Computed values

[r2SCAN] Nb3WSe8 [Cm], 2D sheet, 1-layer: workfunction = 5.57 eV
[vdW-DF3-opt1] RuCrP2 [Pmc21], (010) surface, 12.2 Å film: workfunction = 4.46 eV
[LDA] CaMgPt2Al2 [P-3m1], (10-10) face, thickness t = 7.6 Å: workfunction = 4.47 eV
[PBEsol] Co3AgCu2 [P3m1], (11-20) face, thickness t = 3.8 Å: workfunction = 4.43 eV
[r2SCAN] NbRu3Ge2 [P4/mmm], (110) surface, 4.2 Å film: workfunction = 4.60 eV
[LDA] BaZn2Sb2 [P4/nmm], (100) surface, 12.6 Å film: workfunction = 3.93 eV
[r2SCAN+rVV10] Pd4NiIn5 [P4/mmm], (110) face, thickness t = 9.0 Å: workfunction = 4.59 eV
[PBEsol] MgLaPdAg [R3m], (11-20) face, thickness t = 9.3 Å: workfunction = 3.56 eV
[MGGAC] HfTi2Si2 [P4/mbm], (100) face, thickness t = 6.9 Å: workfunction = 4.10 eV
[HSE06] RhZnSn [F-43m], (110) face, thickness t = 6.4 Å: workfunction = 4.39 eV
[r2SCAN+SOC] hR24-tungsten triboride, (10-10) face, thickness t = 6.0 Å: workfunction = 5.39 eV
[HSE06] LiO3 [Imm2], (010) surface, 9.9 Å film: workfunction = 6.79 eV
[v2-sregTM] MgYSc [P4/nmm], (001) surface, 13.8 Å film: workfunction = 2.96 eV
[PBEsol] Ti2ZnO [Cmcm], (110) surface, 8.7 Å film: workfunction = 3.16 eV
[rev-vdW-DF2] TaSn3SSe7 [Pm], 2D sheet, N = 2 layers: workfunction = 5.50 eV
[LDA] Pd8SbP2 [C2/m], (100) face, thickness t = 3.5 Å: workfunction = 4.81 eV
[WC] TaNi2Te3, Co at the Ni position (Co_Ni) (9-fold site) in a sheet, 1 of 12 replaced (remark: doubtful: the result may have an error that comes from the set-up or the analysis): workfunction = 4.56 eV
[LDA] RhPd2Cu5 [I4/mmm], (100) face, thickness t = 3.8 Å: workfunction = 5.20 eV
[r2SCAN] Pt3Au2 [R-3m], (10-11) face, thickness t = 9.7 Å: workfunction = 5.43 eV
[HSE06] Bi3SbTe2 [C2/c], (010) face, thickness t = 20.9 Å: workfunction = 3.92 eV
[HSEsol] V3Rh2Pt [P4/mmm], (110) surface, 7.6 Å film: workfunction = 4.78 eV
[PBEsol] Ga3NPAs [Imm2], (010) face, thickness t = 5.5 Å: workfunction = 4.82 eV
[r2SCAN] CoCuSn4, thin (11-20)-oriented layer, t_film ≈ 9 Å, surface ∥ parent {110}_cubic, outermost Sn → Ag (remark: doubtful): workfunction = 4.25 eV
[r2SCAN+SOC] BaLa2Zn3 [P4/mmm], (101) face, thickness t = 14.3 Å: workfunction = 2.73 eV